| Formula | Case | Theory | Remark | Result |
|---|---|---|---|---|
| am-SiO₂ with a surface OH concentration of 4.1 per nm² | F atom (in CF2; bonded to C; one of 2 alike) of reacted CF2 (inserted into a surface Si-O bond), adsorption density 0.69 nm⁻² | PBEsol ΔSCF on r²SCAN+rVV10 geometries | its lab check passed, but had no case like this; one small patch, and a learned potential made the glass; the surface is metastable, as it has a lower form; other products may be lower | core-level F 1s binding energy (from the vacuum level of the adsorbate-free surface, calibrated to one measured line) 692.30 eV |
| bare amorphous InGaZnO4 | F atom (bonded to Ga and Zn of the surface) of reacted F2 (split into F (on Ga and Zn) and F (on Zn)), coverage 0.86 per nm² | r²SCAN ΔSCF on r²SCAN+rVV10 geometries | its lab check passed, but had no case like this; one small patch, and a learned potential made the glass; other products may be lower | core-level F 1s binding energy (from the vacuum level of the adsorbate-free surface, calibrated to one measured line) 690.51 eV |
| amorphous Al2O3 with 7.2 F per nm² | F atom (bonded to W, and to Al of the surface; one of 3 alike) of intact adsorbed WF6, coverage 0.90 per nm² | r²SCAN ΔSCF on r²SCAN+rVV10 geometries | its lab check passed, but had no case like this; one small patch, and a learned potential made the glass; the surface is metastable, as it has a lower form; a bond of the surface opens | core-level F 1s binding energy (from the vacuum level of the adsorbate-free surface, calibrated to one measured line) 692.66 eV |
| p(2×1)-O/Mo(110) (0.5 ML, threefold hollow) | F atom (bonded to 3 Mo of the surface; one of 2 alike) of reacted F2 (split into 2 × F (on Mo)), adsorption density 0.89 nm⁻² | PBEsol ΔSCF on r²SCAN+rVV10 geometries | its lab check passed, but had no case like this; other products may be lower | core-level F 1s binding energy (from the Fermi level, calibrated to one measured line) 684.48 eV |
| TiN(111), with a full layer of F in the places of the next N | surface F atom (bonded to 3 Ti; level with the surface's top heavy atom; one of 12 alike) | PBEsol ΔSCF on r²SCAN+rVV10 geometries | its lab check passed, but had no case like this; an idealized termination | core-level F 1s binding energy (from the Fermi level, calibrated to one measured line) 685.89 eV |
| H-terminated Si₀.₅Ge₀.₅(100)-(2×1) (one H per dimer atom) | F atom (bonded to Si of the surface) of reacted NF3 (split into F2N (on Ge) and F (on Si)), adsorption density 0.82 nm⁻² | HSE06 ΔSCF on r²SCAN+rVV10 geometries | one random arrangement of the alloy; other products may be lower | core-level F 1s binding energy (from the vacuum level of the adsorbate-free surface, calibrated to one measured line) 690.19 eV |
| bare CoSi2(111), ending in a Si-Co-Si trilayer | F atom (bonded to Si of the surface; one of 3 alike) of reacted NF3 (split into N (on Co and Si) and 3 × F (on Si)), coverage 0.91 per nm² | PBEsol ΔSCF on r²SCAN+rVV10 geometries | its lab check passed, but had no case like this; other products may be lower | core-level F 1s binding energy (from the Fermi level, calibrated to one measured line) 684.85 eV |
| pristine copper (111) substrate | F atom (bonded to Ta; F-Ta 1.88 Å; one of 4 alike) of intact adsorbed TaF5, adsorption density 1.14 nm⁻² | PBEsol ΔSCF on r²SCAN+rVV10 geometries | its lab check passed, but had no case like this | core-level F 1s binding energy (from the Fermi level, calibrated to one measured line) 684.77 eV |
| OH/H-terminated Si(100)-(2×1) (one of each per dimer, all OH on the same side of the dimer row) | F atom (in F4S, which has no bond to the surface; bonded to S; accepting an H bond from O; one of 2 alike) of reacted SF6 (split into F4S (with no bond to the surface) and 2 × F (on Si)), adsorption density 0.85 nm⁻² | r²SCAN ΔSCF on r²SCAN+rVV10 geometries | its lab check passed, but had no case like this; other products may be lower | core-level F 1s binding energy (from the vacuum level of the adsorbate-free surface, calibrated to one measured line) 689.90 eV |
| bare monoclinic ZrO2(-111) | F atom (in C4F4; bonded to C; F-C 1.30 Å) of reacted hexafluorobutadiene (split into C4F4 (on O and Zr) and 2 × F (on Zr)), coverage 0.75 per nm² | HSE06 ΔSCF on r²SCAN+rVV10 geometries | its lab check passed, but had no case like this; other products may be lower | core-level F 1s binding energy (from the vacuum level of the adsorbate-free surface, calibrated to one measured line) 693.42 eV |
| bare (1̄11) surface of monoclinic HfO₂ | F atom (bonded to S; one of 5 alike) of intact adsorbed SF6, adsorption density 0.76 nm⁻² | HSE06 ΔSCF on r²SCAN+rVV10 geometries | its lab check passed, but had no case like this; less sure, as electrons probably drifted into a level that the hole pulls down | core-level F 1s binding energy (from the vacuum level of the adsorbate-free surface, calibrated to one measured line) 694.58 eV |
| pristine cobalt (0001) substrate | F atom (bonded to 3 Co of the surface; one of 3 alike) of reacted ClF3 (split into Cl (on Co) and 3 × F (on Co)), adsorption density 1.19 nm⁻² | r²SCAN ΔSCF on r²SCAN+rVV10 geometries | its lab check passed, but had no case like this; other products may be lower | core-level F 1s binding energy (from the Fermi level, calibrated to one measured line) 683.72 eV |
| bare NiSi(010), in the setting Pnma, whose b is the shortest axis | F atom (in C4F5; bonded to C; F-C 1.40 Å) of reacted hexafluorobutadiene (split into C4F5 (on Ni and Si) and F (on Si)), coverage 0.89 per nm² | PBEsol ΔSCF on r²SCAN+rVV10 geometries | its lab check passed, but had no case like this; the thin slab distorts; the surface is metastable, as it has a lower form; other products may be lower | core-level F 1s binding energy (from the Fermi level, calibrated to one measured line) 685.07 eV |
| (0001) face of ruthenium with 25% of its hcp hollows filled by oxygen in a 2×2 superstructure | F atom (bonded to Ta, and to Ru of the surface) of intact adsorbed TaF5, adsorption density 0.99 nm⁻² | PBEsol ΔSCF on r²SCAN+rVV10 geometries | its lab check passed, but had no case like this | core-level F 1s binding energy (from the Fermi level, calibrated to one measured line) 684.51 eV |
| gaseous 2,2,2-trifluoroethanol (CF3CH2OH) | F atom (bonded to C; one of 3 alike), isolated gas-phase molecule | HSE06 ΔSCF on r²SCAN+rVV10 geometries | - | core-level F 1s binding energy (from the vacuum level, calibrated to one measured line) 694.20 eV; core-level F 1s binding-energy shift (relative to F bonded to H in gaseous HF) -0.11 eV |
| clean (110)-oriented NiAl surface | F atom (in CF2; bonded to C; one of 2 alike) of reacted CF3 (split into CF2 (on Ni) and F (on Al)), adsorption density 1.08 nm⁻² | PBEsol ΔSCF on r²SCAN+rVV10 geometries | its lab check passed, but had no case like this; other products may be lower | core-level F 1s binding energy (from the Fermi level, calibrated to one measured line) 686.92 eV |
| β-Si3N4(0001) with 6.0 F and 6.0 NH per nm² | F atom (bonded to N of the surface) of reacted F2 (split into F (on N) and F (on Si)), adsorption density 0.67 nm⁻² | HSE06 ΔSCF on r²SCAN+rVV10 geometries | its lab check passed, but had no case like this; other products may be lower; less sure, as electrons probably drifted into a level that the hole pulls down | core-level F 1s binding energy (from the vacuum level of the adsorbate-free surface, calibrated to one measured line) 690.95 eV |
| pristine tungsten (110) substrate | F atom (in FS; bonded to S) of reacted SF6 (split into FS (on W) and 5 × F (on W)), adsorption density 0.88 nm⁻² | PBEsol ΔSCF on r²SCAN+rVV10 geometries | its lab check passed, but had no case like this; other products may be lower | core-level F 1s binding energy (from the Fermi level, calibrated to one measured line) 682.98 eV |
| orthorhombic Hf0.5Zr0.5O2 between W(001) electrodes with 6.0 more O per nm² | added F atom (bonded to 2 Hf at 2.23 to 2.45 Å and 1 W at 2.31 Å; 1.9 Å into the orthorhombic Hf0.5Zr0.5O2 from the electrode's outer plane that the polarization points away from) at F on O's site (1.9 Å into the orthorhombic Hf0.5Zr0.5O2 from the electrode's outer plane that the polarization points away from) in a stack | PBEsol ΔSCF on r²SCAN geometries | atoms' shifts narrowly missed their lab check; one small model of the interface; the stack has a lower, rebuilt form; the oxide's binding energies are probably too high | core-level F 1s binding energy (from the Fermi level, calibrated to one measured line) 685.02 eV |
| gaseous bromine trifluoride (BrF3) | F atom (bonded to Br; F-Br 1.83 Å; one of 2 alike), isolated gas-phase molecule | HSE06 ΔSCF on r²SCAN+rVV10 geometries | - | core-level F 1s binding energy (from the vacuum level, calibrated to one measured line) 691.82 eV; core-level F 1s binding-energy shift (relative to F bonded to H in gaseous HF) -2.49 eV |
| gaseous tungsten hexafluoride (WF6) | F atom (bonded to W; one of 6 alike), isolated gas-phase molecule | HSE06 ΔSCF on r²SCAN+rVV10 geometries | its lab check passed, but lacked some of these elements | core-level F 1s binding energy (from the vacuum level, calibrated to one measured line) 693.45 eV; core-level F 1s binding-energy shift (relative to F bonded to H in gaseous HF) -0.86 eV |
| clean (110)-oriented RuAl surface | F atom (bonded to Ta, and to Al of the surface) of intact adsorbed TaF5, adsorption density 1.00 nm⁻² | r²SCAN ΔSCF on r²SCAN+rVV10 geometries | its lab check passed, but had no case like this | core-level F 1s binding energy (from the Fermi level, calibrated to one measured line) 684.72 eV |
| AlN(0001) with 3/4 ML of F (1 ML = one per top-layer Al atom) | surface F atom (bonded to Al; level with the adsorbate-free surface's top heavy atom; one of 3 alike) beside intact adsorbed HfCl4, adsorption density 1.00 nm⁻² | PBEsol ΔSCF on r²SCAN+rVV10 geometries | its lab check passed, but had no case like this; the slab has an unscreened polarization field; the slab's own field lowers the top's lines by roughly 0.55 eV against the substrate's; a bond of the surface opens | core-level F 1s binding energy (from the vacuum level of the adsorbate-free surface, calibrated to one measured line) 690.16 eV |
| TaN(100) (cubic, clean, distorted) | F atom (bonded to Ta of the surface; one of 2 alike) of reacted XeF2 (split into Xe (on Ta) and 2 × F (on Ta)), adsorption density 0.65 nm⁻² | RPBE ΔSCF on r²SCAN+rVV10 geometries | its lab check passed, but had no case like this; the thin slab distorts; the surface is metastable, as it has a lower form; the slab is probably too thin, so it may be 0.4 eV off; other products may be lower | core-level F 1s binding energy (from the Fermi level, calibrated to one measured line) 684.28 eV |
| Ir(111)-(2×2) with 0.25 ML of O in fcc sites | F atom (bonded to C) of intact adsorbed CF, adsorption density 0.98 nm⁻² | RPBE ΔSCF on r²SCAN+rVV10 geometries | its lab check passed, but had no case like this; at best metastable, as a reacted form is lower; a bond of the surface opens | core-level F 1s binding energy (from the Fermi level, calibrated to one measured line) 686.05 eV |